cubic HgNi [Pm-3m, cubic], -2.25% biaxial strain in the (001) plane, other dimensions held; r2SCAN; electronic density of states near the Fermi level (within about 0.2 eV) 0.556 states/eV per atom; average vF 5.984 10⁵ m/s; strain energy 14.43 meV per atom; average in-plane stress (tensile positive) -7.383 GPa
rhombohedral PbSnS2 [R-3m, rhombohedral], +0.5% biaxial strain in the (0001) plane; CHGNet 0.3.0 (machine-learned potential); average volume per atom 26.1 Å3/atom
orthorhombic Ti5Te [Cmmm, orthorhombic], at 16 GPa; WC; electronic density of states near the Fermi level (within about 0.2 eV) 1.292 states/eV per atom
WMoPt2 [P4/mmm]; HSE06 (remark: doubtful: it includes the strain energy of another functional's geometry); enthalpy of formation -0.24 eV atom⁻¹